First-principles data

Q: What does DFT (r2SCAN) give for Sc<sub>4</sub>Zr<sub>2</sub>Co<sub>2</sub>N [C2/m, monoclinic]?
A: The largest atomic moment is 0.75 μB, the magnetisation is 0.00 T, the size of the spin polarisation at Fermi level is 0.00 % and the lead of parallel spins over the best other order is -9.6 meV per magnetic atom.

Q: What does r2SCAN+U give for Y<sub>3</sub>VO<sub>6</sub> [Cmc2<sub>1</sub>, orthorhombic] (remark: the magnetic order is undecided)?
A: The largest atomic moment is 1.45 μB, the magnetisation is 0.17 T and the lead of parallel spins over the best other order is 0.0 meV per magnetic atom.

Task: estimate the DFT (r2SCAN) result for Y5Ga2Bi2 [Cmce] (remark: the magnetic order is undecided).
Answer: largest atomic moment 0.16 μB, magnetisation 0.05 T and size of the spin polarisation at Fermi level 79 %

Q: What does r2SCAN+rVV10 give for (H3O)4HfIrF12 [P-1] (remark: the magnetic order is undecided)?
A: The largest atomic moment is 0.51 μB, the magnetisation is 0.04 T and the lead of parallel spins over the best other order is 0.0 meV per magnetic atom.